{"formula": "low-density a-InGaZnO4 model with ρ = 5.24 g·cm⁻³", "case": "Zn atom (bonded to 4 O; 2.62 Å from the defect) at an O vacancy holding one H (charge +1; as H on metal; the missing O was bonded to 2 Ga and 1 Zn; nearest metals Ga at 1.8 Å, Ga at 1.9 Å, Zn at 2.6 Å, Zn at 3.0 Å and Zn at 3.2 Å)", "xc": "r²SCAN", "remark": "not checked against measurements; a learned potential made the glass; without the cell's charged background, about 0.2 eV higher per unit of positive charge; with the core hole its sign may differ", "initial-state Zn 1s binding-energy shift (relative to its element's mean in the defect-free film) [eV]": 0.27, "initial-state Zn 1s binding-energy shift (relative to the same atom without the defect) [eV]": 0.54}